Computed values

crystal & symmetry & functional & result \\
\hline
RhPt2Cu & R-3m & DFT-r2SCAN & ⟨q_Bader⟩(Rh) 0.15 e; ⟨q_Bader⟩(Pt) -0.24 e; ⟨q_Bader⟩(Cu) 0.34 e \\
Na3Al(SO4)3 & R-3, rhombohedral & DFT-r2SCAN & ⟨q_Bader⟩(Na) 0.91 e; ⟨q_Bader⟩(Al) 2.63 e; ⟨q_Bader⟩(S) 4.11 e; ⟨q_Bader⟩(O) -1.47 e \\
thallium indium neptunium sulfide (Tl3InNp2S6) & C2/m, monoclinic & r2SCAN+rVV10 & ⟨q_Bader⟩(Tl) 0.59 e; ⟨q_Bader⟩(In) 1.41 e; ⟨q_Bader⟩(Np) 1.88 e; ⟨q_Bader⟩(S) -1.16 e \\
strontium indium germanide (SrIn4Ge2) & Cmmm, orthorhombic & DFT-r2SCAN & ⟨q_Bader⟩(Sr) 1.42 e; ⟨q_Bader⟩(In) 0.06 e; ⟨q_Bader⟩(Ge) -0.83 e \\
CoGaIO6 & P-31c, trigonal & DFT-r2SCAN & ⟨q_Bader⟩(Co) 1.50 e; ⟨q_Bader⟩(Ga) 2.02 e; ⟨q_Bader⟩(I) 3.59 e; ⟨q_Bader⟩(O) -1.19 e \\
C10H12N2O3S & P-1, triclinic & r2SCAN+rVV10 & ⟨q_Bader⟩(C) 0.21 e; ⟨q_Bader⟩(H) 0.09 e; ⟨q_Bader⟩(O) -1.33 e; ⟨q_Bader⟩(N) -1.43 e; ⟨q_Bader⟩(S) 3.68 e \\
La-Ni-Al compound LaNiAl4 & Cmcm, orthorhombic & DFT-r2SCAN & ⟨q_Bader⟩(La) 1.19 e; ⟨q_Bader⟩(Ni) -3.37 e; ⟨q_Bader⟩(Al) 0.55 e \\
gallium tantalum vanadium oxide (GaTaVO6) & P42nm, tetragonal & r2SCAN+U & ⟨q_Bader⟩(Ga) 2.05 e; ⟨q_Bader⟩(Ta) 3.06 e; ⟨q_Bader⟩(V) 2.26 e; ⟨q_Bader⟩(O) -1.23 e \\
Fr5H3I2 & C2/m, monoclinic & r2SCAN+rVV10 & ⟨q_Bader⟩(Fr) 0.78 e; ⟨q_Bader⟩(H) -0.76 e; ⟨q_Bader⟩(I) -0.82 e \\
KTaI3Cl3 & R3m, rhombohedral & r2SCAN+rVV10 & ⟨q_Bader⟩(K) 0.90 e; ⟨q_Bader⟩(Ta) 2.30 e; ⟨q_Bader⟩(I) -0.46 e; ⟨q_Bader⟩(Cl) -0.60 e \\
GdPtSi & I41md & DFT-r2SCAN & ⟨q_Bader⟩(Gd) 1.72 e; ⟨q_Bader⟩(Pt) -2.03 e; ⟨q_Bader⟩(Si) 0.32 e \\
aluminum molybdenum oxide (Al2MoO6) & P42/mnm, tetragonal & DFT-r2SCAN & ⟨q_Bader⟩(Al) 2.60 e; ⟨q_Bader⟩(Mo) 2.96 e; ⟨q_Bader⟩(O) -1.36 e \\
C2H3N5O2 & P21/c, monoclinic & r2SCAN+rVV10 & ⟨q_Bader⟩(C) 0.89 e; ⟨q_Bader⟩(H) 0.11 e; ⟨q_Bader⟩(O) -0.47 e; ⟨q_Bader⟩(N) -0.23 e \\
V4MnRh5 & P4/mmm & DFT-r2SCAN & ⟨q_Bader⟩(V) 1.11 e; ⟨q_Bader⟩(Mn) 0.70 e; ⟨q_Bader⟩(Rh) -1.03 e \\
strontium aluminum arsenide (Sr3AlAs3) & Pnma, orthorhombic & r2SCAN+rVV10 & ⟨q_Bader⟩(Sr) 1.41 e; ⟨q_Bader⟩(Al) 1.85 e; ⟨q_Bader⟩(As) -2.03 e \\
Hf-Ni-Ga compound HfNi4Ga & F-43m, cubic & DFT-r2SCAN & ⟨q_Bader⟩(Hf) 1.66 e; ⟨q_Bader⟩(Ni) -0.45 e; ⟨q_Bader⟩(Ga) 0.14 e \\